Calculated properties

Q: What does HSE06@PBE give for MgCdZn₂O₄ in P3m1, trigonal?
A: The calculated lowest direct bandgap is 1.947 eV.

Q: What does DFT (PBEsol) give for Mg₃ZnSi₂O₈ in P-3m1, trigonal?
A: The atomic volume is 10 Å3/atom.

Task: estimate the DFT (PBE) result for PtCu₃(111) surface in Pm-3m, cubic (6.5 Å thick film).
Answer: surface energy γ 1.4 J/m²

Q: What does DFT (PBE) give for Mn2GaAl2Ge in P4mm?
A: The lattice parameter a is 3.873 angstrom and the unit-cell edge length c is 6.031 angstrom.

Task: estimate the MACE-MPA-0+D3(BJ) (machine-learned potential) result for ordered Hg₀.₂Zn₀.₈Te in R3m, rhombohedral.
Answer: K0 50 GPa

Task: estimate the PBE+D3(BJ) result for Zr₂S₂SeTe in Pm, monoclinic.
Answer: ΔEf -1.4 eV atom⁻¹

Q: What does PET-MAD-S 1.6 (machine-learned potential) give for InGaBAs₃ in P3m1, trigonal?
A: The ΔEf is -0.1 eV atom⁻¹.

Experimentally, MgGeO3 (ilmenite, R-3) has a bulk modulus of 195 GPa (diamond-anvil powder XRD).
Task: estimate the rigid-ion Morse (force field) result for magnesium metagermanate (MgGeO₃) in C2/m, monoclinic.
Answer: K0 124 GPa

Experimentally, AlAs (F-43m) has an electron affinity of 3.5 eV (300 K).
Task: estimate the HSE06@PBE result for the (110) surface of zinc-blende AlAs in F-43m (16.1 Å film).
Answer: electron affinity (EA) 4.0 eV

Q: What does r2SCAN meta-GGA give for ordered Ga₀.₂Al₀.₈Sb(100) surface in Imm2, orthorhombic (4.4 Å thick film)?
A: The ionization energy is 5.3 eV.

Task: estimate the DFT (PBE) result for P replacing S (P_S) in lithium sulphide (Li₂S) in Immm, orthorhombic (biaxial ε∥ = +3.6% on (110), doping level 1/8).
Answer: cell spin magnetic moment 1 μ_B and largest single-site spin moment (m_max) 0.246 μ_B

Q: What does MACE-MPA-0 (machine-learned potential) give for Ge₂N₂O(010) surface in Cmc2₁, orthorhombic (11.7 Å thick film)?
A: The surface energy γ is 1.4 J/m².

Task: estimate the DFT-LDA result for Rb₃Bi(0001) surface in P6₃/mmc, hexagonal (17.4 Å thick film) (remark: doubtful: it includes the strain energy of another functional's geometry).
Answer: surface energy γ 0.2 J/m²

Task: estimate the optB86b-vdW result for Se replacing P (Se_P) in Al₂NP in C222, orthorhombic (biaxially strained by +0.8% in the ordered crystal's own (110) plane, 1 out of 8) (remark: doubtful: it includes the strain energy of another functional's geometry).
Answer: ΔE_sub -0.4 eV

Task: estimate the PET-MAD-S 1.6 (machine-learned potential) result for Zn₂SnGeN₄ in Pc, monoclinic.
Answer: Debye temperature from elastic wave velocities 521.5 K

Q: What does DFT (PBE) give for Ge₄CoSi₁₁ in Cm, monoclinic (dopants close together) (remark: doubtful: the moment doesn't fit the electron count, so bands are partly filled on this k-mesh)?
A: The calculated gap between the highest occupied and lowest unoccupied levels is 0.000 eV.